DFT results

| Compound | Symmetry | Theory | Average DOS within approximately ±0.2 eV of the Fermi level [states/eV per atom] |
|---|---|---|---|
| W2AlC | #194 | r2SCAN+rVV10 | 0.578 |